* non-polar orthorhombic (Pbcn) HfO2 with Fe on 6.25% of the cation sites and compensating vacancies on 1.56% of the O sites, stress-free, one quasi-random Hf30Fe2O63 cell: r2SCAN (remark: not checked against measurements) relative energy with respect to the ferroelectric Pca2_1 phase 23.8 meV per formula unit
* monoclinic (P21/c) Hf0.5Zr0.5O2 with Y on 12.5% of the cation sites and compensating vacancies on 3.12% of the O sites, stress-free, one quasi-random Hf14Zr14Y4O62 cell: LDA (remark: not checked against measurements) relative energy with respect to the ferroelectric Pca2_1 phase -15.0 meV per formula unit
* cerium-doped tetragonal ZrO2 (space group P42/nmc) with clustered, neighbouring dopants occupying 12.5% of the cation sites, fully relaxed Zr28Ce4O64 supercell: r²SCAN+rVV10 (remark: this method missed its lab check) relative energy with respect to the ferroelectric Pca2_1 phase 7.1 meV per formula unit
* tetragonal (P42/nmc) ZrO2 with Cr on 6.25% of the cation sites and compensating vacancies on 1.56% of the O sites, stress-free, one quasi-random Zr30Cr2O63 cell: r²SCAN+rVV10 (remark: this method missed its lab check) relative energy with respect to the ferroelectric Pca2_1 phase 24.9 meV per formula unit
* tetragonal (P42/nmc) ZrO2 with Y on 6.25% of the cation sites, Sc on 6.25% of the cation sites and compensating vacancies on 3.12% of the O sites, stress-free, one quasi-random Zr28Y2Sc2O62 cell: PBEsol (remark: the same calculation in r2SCAN+rVV10 missed its lab check; a more distorted form of the stress-free polar phase is lower) relative energy with respect to the ferroelectric Pca2_1 phase -22.2 meV per formula unit
* P21/c HfO2 co-doped with 12.5% Al and 6.25% Ge on the cation sublattice, charge-compensated by vacancies on 3.12% of O sites, fully relaxed, single Hf26Al4Ge2O62 SQS: LDA (remark: not checked against measurements; the polar phase is strongly distorted) relative energy with respect to the ferroelectric Pca2_1 phase -67.3 meV per formula unit
* monoclinic P21/c Hf0.5Zr0.5O2 with 9.38% cation-site Co doping and 4.69% of O sites vacant for charge compensation, fully relaxed, single Zr15Hf14Co3O61 SQS: r2SCAN (remark: not checked against measurements) relative energy with respect to the ferroelectric Pca2_1 phase -50.8 meV per formula unit
* monoclinic P21/c Hf0.5Zr0.5O2 doped with 6.25% Sn on the cation sites, fully relaxed, single Hf15Zr15Sn2O64 SQS: PBEsol (remark: not checked against measurements) relative energy with respect to the ferroelectric Pca2_1 phase -51.1 meV per formula unit